| Formula | Symmetry | Case | Functional | Remark | Average electron effective mass [m_e] |
|---|---|---|---|---|---|
| tetragonal Ba₄Na₄SeS₃F₄ | #107 | - | DFT-PBEsol | - | 0.36 |
| BaSr4SnS6 | C2/m | - | DFT-r2SCAN | doubtful | 0.45 |
| rhombohedral SrLaAsS | #160 | - | SCAN | - | 0.36 |
| tetragonal RaBe₂P₂ | #139 | - | DFT-r2SCAN | - | 0.36 |
| tetragonal FrNa₂AsS₄ | #121 | - | DFT-PBEsol | - | 0.85 |
| monoclinic Cd₂Zn₆SeS₅Te₂ | #8 | - | DFT-PBEsol | - | 0.12 |
| monoclinic In₂Ti₂O₇ | #12 | - | DFT-PBEsol | - | 0.82 |
| orthorhombic BaSn₂O₃ | #63 | - | SCAN | - | 0.23 |
| orthorhombic Cs₂PdTeSe | #26 | - | vdW-DF3-opt1 | - | 0.69 |
| monoclinic WMoS₃Se | #12 | - | SCAN+rVV10 | - | 0.55 |
| BiSbTe₃ | - | 2D sheet | DFT-r2SCAN | - | 0.11 |
| orthorhombic Na₂LiNb₃Rh₃In₃ | #44 | - | BLYP | doubtful | 0.18 |
| orthorhombic GeTiO₄ | #47 | - | DFT-PBEsol | - | 0.53 |
| monoclinic Al₅As₂Sb₃ | #8 | - | DFT-r2SCAN | - | 0.37 |
| orthorhombic In₂Al₃Sb₅ | #44 | - | DFT-r2SCAN | - | 0.07 |
| monoclinic C₃N₂H₄I | #12 | - | r²SCAN+D4 | - | 1.83 |